According to HSE06, the tetragonal SrZn$_2$InGa(100) surface (I4mm) (d$_{slab}$ = 8.8 Å) (remark: doubtful: it includes the strain energy of another functional's geometry) has a γ$_{surf}$ of 0.8 J/m².
At the r2SCAN level, trigonal MgLaNi$_2$Ga$_2$ (P$\bar{3}$m1) shows a ΔE$_f$ of -0.5 eV/atom.
According to r2SCAN, the hexagonal YAuO$_2$(10$\bar{1}$0) surface (P6$_3$/mmc) (d$_{slab}$ = 9.2 Å) has a calculated bandgap energy of 2.9 eV.
According to HSEsol, cubic Mn$_3$Pt (Pm$\bar{3}$m) (remark: doubtful: the result may owe much to the strain of another method's geometry) has a magnetic moment of 2.9 μB per atom.
According to r2SCAN, the (110) surface of MgZr3Ti2 (P4/mmm) (4.3 Å film) has a work function φ of 3.7 eV.
At the HSE06 level, the (11-20) surface of Ca3InO (P63/mmc) (13.7 Å film) (remark: doubtful: it includes the strain energy of another functional's geometry) shows a γ$_{surf}$ of 0.9 J/m².
At the MACE-MPA-0 (machine-learned potential) level, the neutral nickel vacancy ($\mathrm{V_{Ni}}$) in rhombohedral Sc$_4$Pd$_2$NiZn (R$\bar{3}$m) (32-atom cell, chemical potentials of the pure elements) shows a ΔE$_f$ of 1.3 eV.
According to BLYP, tetragonal Ta$_2$NbW$_2$Mo (I4mm) (remark: doubtful: it includes the strain energy of another functional's geometry) has a ΔE$_f$ of -0.1 eV/atom.
At the PBEsol level, a neutral niobium antisite on the tungsten site ($\mathrm{Nb_{W}}$) in orthorhombic Nb$_2$WSi$_6$ (C222) (36-atom supercell) shows a near-Fermi-level density of states (DOS, window half-width ≈ 0.4 eV) of 0.321 states/eV per atom.
According to TM, a neutral phosphorus antisite on the copper site ($\mathrm{P_{Cu}}$) in hexagonal Sr$_2$CoCuP$_2$ (P$\bar{6}$m2) (24-atom supercell) (remark: doubtful) has a total spin moment m$_s$ of the cell of 3.999 μB.
At the LDA level, arsenic replacing selenium ($\mathrm{As_{Se}}$) in orthorhombic Cu$_2$CdSnS$_2$Se$_2$ (Fmm2) (substitution level 1/8) (remark: doubtful: it includes the strain energy of another functional's geometry) shows a substitutional energy of 1.1 eV.
At the r2SCAN-L level, a neutral sulfur antisite on the niobium site ($\mathrm{S_{Nb}}$) (site 1 of 2) in trigonal Nb$_6$InS$_8$ (P3) (30-atom supercell) shows a near-Fermi-level density of states (DOS, window half-width ≈ 0.4 eV) of 0.333 states/eV per atom.